{"compound": "monoclinic Cs₃ScS₃", "space_group": "C2/m", "method": "r2SCAN+rVV10", "energy offset between the first and second valence bands [eV]": 0.03}
{"compound": "tetragonal Na₄PbS₄", "space_group": "P4̄2₁c", "method": "DFT (r2SCAN)", "energy offset between the first and second valence bands [eV]": 0.00}
{"compound": "cubic Ba₂ZrSnO₆", "space_group": "Fm3̄m", "method": "DFT (r2SCAN)", "energy offset between the first and second valence bands [eV]": 0.00}
{"compound": "tetragonal Ba₃Lu₂O₅S", "space_group": "P4/mmm", "method": "DFT (r2SCAN)", "energy offset between the first and second valence bands [eV]": 0.00}
{"compound": "tetragonal CaSiP₂", "space_group": "I4̄2d", "method": "DFT (r2SCAN)", "energy offset between the first and second valence bands [eV]": 1.17}
{"compound": "triclinic C₁₂H₉ClN₂O", "space_group": "P1̄", "method": "r2SCAN+rVV10", "energy offset between the first and second valence bands [eV]": 0.08}
{"compound": "triclinic C₁₃H₁₁NO₄", "space_group": "P1̄", "method": "r2SCAN+rVV10", "energy offset between the first and second valence bands [eV]": 0.12}
{"compound": "KLi2SbS4", "space_group": "I-42m", "method": "DFT (r2SCAN)", "energy offset between the first and second valence bands [eV]": 0.03}
{"compound": "monoclinic AgGeF₅", "space_group": "C2/c", "method": "DFT (r2SCAN)", "energy offset between the first and second valence bands [eV]": 0.00}
{"compound": "orthorhombic LaZr₂F₁₁", "space_group": "Ibam", "method": "DFT (r2SCAN)", "energy offset between the first and second valence bands [eV]": 0.00}
{"compound": "orthorhombic Sr₂TaN₃", "space_group": "Cmcm", "method": "DFT (r2SCAN)", "energy offset between the first and second valence bands [eV]": 0.37}
{"compound": "cubic Rb₂LiLaCl₆", "space_group": "Fm3̄m", "method": "r2SCAN+rVV10", "energy offset between the first and second valence bands [eV]": 0.00}
{"compound": "monoclinic Ag₂HgIBr₃", "space_group": "Cm", "method": "r2SCAN+rVV10", "energy offset between the first and second valence bands [eV]": 0.15}
{"compound": "trigonal HgInSeI", "space_group": "P3m1", "method": "r2SCAN+rVV10", "energy offset between the first and second valence bands [eV]": 0.37}
{"compound": "triclinic C₆H₉NO₇S", "space_group": "P1̄", "method": "r2SCAN+rVV10", "energy offset between the first and second valence bands [eV]": 0.02}
{"compound": "tetragonal LaCdAsO", "space_group": "P4/nmm", "method": "DFT (r2SCAN)", "energy offset between the first and second valence bands [eV]": 0.00}
{"compound": "PaSiO4F", "space_group": "C2/m", "method": "DFT (r2SCAN)", "energy offset between the first and second valence bands [eV]": 0.11}
{"compound": "KSrVO4", "space_group": "Pnma", "method": "DFT (r2SCAN)", "energy offset between the first and second valence bands [eV]": 0.00}
{"compound": "monoclinic C₁₁H₂₂N₂S₄", "space_group": "P2₁", "method": "r2SCAN+rVV10", "energy offset between the first and second valence bands [eV]": 0.00}
{"compound": "triclinic Ba₄HfN₄", "space_group": "P1̄", "method": "DFT (r2SCAN)", "energy offset between the first and second valence bands [eV]": 0.21}
{"compound": "Au2Al2Se3S", "space_group": "C2", "method": "DFT (r2SCAN)", "energy offset between the first and second valence bands [eV]": 0.20}
{"compound": "triclinic Ag₄P₃Se₄", "space_group": "P1̄", "method": "DFT (r2SCAN)", "energy offset between the first and second valence bands [eV]": 0.08}
{"compound": "rhombohedral BP", "space_group": "R3̄m", "method": "DFT (r2SCAN)", "energy offset between the first and second valence bands [eV]": 0.25}
{"compound": "triclinic C₁₅H₁₀Br₂N₂O₂", "space_group": "P1̄", "method": "r2SCAN+rVV10", "energy offset between the first and second valence bands [eV]": 0.14}